4H-SiC:Mn (P63mc, [Mn] = 3.0×10²¹ cm⁻³, 6.25% of Si sites), neutral dopant in a periodic supercell, quasi-cubic site with 4 C neighbors, undoped r2SCAN lattice parameters, 3m site symmetry, without SOC | HSE06 on r2SCAN geometries (remark: not checked against measurements; another form is close in energy, and other methods may prefer it) | average energy of the next-to-lowest minority-spin Mn d band within the conduction band, from the valence band edge: 5.81 eV | lower edge of the second-lowest minority-spin Mn d band in the conduction band relative to the VBM: 5.67 eV | E_top of the second-lowest minority-spin Mn-d resonance in the conduction band, relative to the valence-band maximum: 6.05 eV | manganese (Mn) d level filling, second-lowest minority-spin level in the conduction band: 0.0 % | Mn character of the second-lowest minority-spin Mn-d level in the CB: 33 %